DFT results

## CuMo₃ (Immm, orthorhombic), using the Mo₃Ag cell parameters
SG4 results
DOS within ~0.2 eV of E_F: 0.830 states/eV per atom
mean Fermi speed: 3.869 10⁵ m/s

## AlCuNb (P4/nmm, tetragonal)
HSE results
DOS within ~0.2 eV of E_F: 0.417 states/eV per atom

## AlW₂Sb₃ (P4̄m2, tetragonal)
GGA-PBEsol results
DOS within ~0.2 eV of E_F: 0.788 states/eV per atom
Drude plasma energy ħω_p averaged over directions: 3.060 eV
bare in-plane plasma frequency ω_p,ab: 3.288 eV
bare c-axis plasma frequency ω_p,c: 2.542 eV
direction-averaged resistivity scaling figure of merit (ρ_0λ): 17.42 10⁻¹⁶ Ω m²
ρ_0λ within the basal plane: 14.11 10⁻¹⁶ Ω m²

## Ti3W2Zn (Cmmm)
GGA-PBEsol results
DOS within ~0.2 eV of E_F: 0.959 states/eV per atom
Hill-averaged shear modulus G_H: 60.63 GPa
Young's modulus (Voigt–Reuss–Hill average): 162.5 GPa
Drude plasma energy ħω_p averaged over directions: 4.946 eV
direction-averaged resistivity scaling figure of merit (ρ_0λ): 8.284 10⁻¹⁶ Ω m²
VRH Poisson's ratio: 0.340

## Sc3S2 (R-3m), +4.5% shear strain between [11-20] and [0001]
LDA results
DOS within ~0.2 eV of E_F: 0.932 states/eV per atom
strain energy: 5.973 meV per atom
tangential stress: 2.303 GPa

## Cr₃N₂ (R3̄m, rhombohedral)
GGA-PBEsol results
DOS within ~0.2 eV of E_F: 0.740 states/eV per atom

## SrYPt2 (Amm2)
SCAN+rVV10 results
DOS within ~0.2 eV of E_F: 0.425 states/eV per atom
mean Fermi speed: 5.174 10⁵ m/s

## Pt4BP (P4/mmm)
mBEEF results
DOS within ~0.2 eV of E_F: 0.279 states/eV per atom

## YNiHgGe2 (I-4m2), on the lattice of YNiHgSi2
HSE results
DOS within ~0.2 eV of E_F: 0.178 states/eV per atom

## W8Hg (I4/mmm)
LDA results
DOS within ~0.2 eV of E_F: 0.745 states/eV per atom

## ZrHfSe2Te2 (P2/m)
r2SCAN+D3(BJ) results
DOS within ~0.2 eV of E_F: 0.087 states/eV per atom

## CoAlGe (P4/nmm), -1% biaxial strain in the (110) plane
HSE results
DOS within ~0.2 eV of E_F: 0.248 states/eV per atom
degree of spin polarisation around E_F: 4.52 %
maximum local spin moment: 0.891 μ_B
strain energy: 2.528 meV per atom
mean in-plane stress σ_∥ (positive = tensile): -2.963 GPa

## Pt3PdSi2 (C222)
LDA (VWN) results
DOS within ~0.2 eV of E_F: 0.303 states/eV per atom

## Co₃VSe₄ (P4̄3m, cubic)
GGA-PBEsol results
DOS within ~0.2 eV of E_F: 0.631 states/eV per atom
Hill-averaged shear modulus G_H: 20.01 GPa
Young's modulus (Voigt–Reuss–Hill average): 54.14 GPa
c11: 101.8 GPa
c12: 41.21 GPa
c44: 15.06 GPa

## ZrMg₃ (P6̄m2, hexagonal)
r2SCAN-L results
DOS within ~0.2 eV of E_F: 0.601 states/eV per atom
mean Fermi speed: 4.261 10⁵ m/s

## NbO (P-6m2)
OFR2 results
DOS within ~0.2 eV of E_F: 0.509 states/eV per atom
mean Fermi speed: 6.248 10⁵ m/s

## NbS (niobium(II) sulfide) (Cm, monoclinic)
GGA-PBEsol results
DOS within ~0.2 eV of E_F: 0.293 states/eV per atom
mean Fermi speed: 2.309 10⁵ m/s

## Al₂C (P3̄m1, trigonal)
LDA results
DOS within ~0.2 eV of E_F: 0.146 states/eV per atom

## AgAuS2 (C2/m), -1% uniaxial strain along [100]
r2SCAN+D3(BJ) results
DOS within ~0.2 eV of E_F: 0.102 states/eV per atom
strain energy: 0.171 meV per atom
applied uniaxial stress (σ > 0 for tension): -0.270 GPa

## Fe₂Pt₅Mn (I4/mmm, tetragonal)
r²SCAN results
remark: not the ground state
DOS within ~0.2 eV of E_F: 0.571 states/eV per atom
degree of spin polarisation around E_F: -28.38 %
maximum local spin moment: 4.077 μ_B

## Nb₂ZrC₂ (Immm, orthorhombic)
MS1 results
DOS within ~0.2 eV of E_F: 0.295 states/eV per atom

## Mo₇Ta (Cmmm, orthorhombic)
HISS results
DOS within ~0.2 eV of E_F: 0.404 states/eV per atom

## GaIn₃PSb₃ (R3m, rhombohedral), under 0.5 GPa pressure
HSEsol results
DOS within ~0.2 eV of E_F: 0.020 states/eV per atom

## Ti4NbCo (P4/mmm), +4.5% shear strain between [001] and [100]
HSEsol results
DOS within ~0.2 eV of E_F: 0.763 states/eV per atom
degree of spin polarisation around E_F: 2.60 %
maximum local spin moment: 1.529 μ_B
strain energy: 6.828 meV per atom
tangential stress: 3.042 GPa

## TiTaNbIr (F-43m), -1.5% biaxial strain in the (001) plane
r2SCAN+SOC results
DOS within ~0.2 eV of E_F: 0.698 states/eV per atom
mean Fermi speed: 3.675 10⁵ m/s
strain energy: 8.518 meV per atom
mean in-plane stress σ_∥ (positive = tensile): -5.758 GPa

## NiAs-type SnCu (P63/mmc)
r2SCAN+rVV10 results
DOS within ~0.2 eV of E_F: 0.291 states/eV per atom
mean Fermi speed: 11.86 10⁵ m/s

## Pt2Se3Te (P3m1), +2% uniaxial strain along [1-100], other dimensions held
optPBE-vdW results
DOS within ~0.2 eV of E_F: 0.311 states/eV per atom
strain energy: 3.929 meV per atom
applied uniaxial stress (σ > 0 for tension): 2.757 GPa

## Ir₂Zr₂Ca (I4/mmm, tetragonal), -3% (001) biaxial strain
r²SCAN results
DOS within ~0.2 eV of E_F: 0.630 states/eV per atom
strain energy: 21.59 meV per atom
mean in-plane stress σ_∥ (positive = tensile): -5.423 GPa

## AuCaGe (P6₃/mmc, hexagonal), using the CaPtGe cell parameters
HISS+SOC results
DOS within ~0.2 eV of E_F: 0.574 states/eV per atom

## VO3 (P6322)
LDA+U results
remark: doubtful: the run may have ended in a false, metastable or unconverged electronic or spin state
DOS within ~0.2 eV of E_F: 0.865 states/eV per atom
maximum local spin moment: 0.000 μ_B

## LaNiO2 (P4/mmm), -2.4% biaxial strain in the (001) plane, other dimensions held
r²SCAN results
DOS within ~0.2 eV of E_F: 0.130 states/eV per atom
degree of spin polarisation around E_F: 50.60 %
maximum local spin moment: 0.874 μ_B

## SrYGa4 (I-4m2)
HSE results
DOS within ~0.2 eV of E_F: 0.447 states/eV per atom
Hill-averaged shear modulus G_H: 39.91 GPa
Young's modulus (Voigt–Reuss–Hill average): 98.49 GPa
c11: 93.16 GPa
c12: 51.68 GPa
c13: 30.16 GPa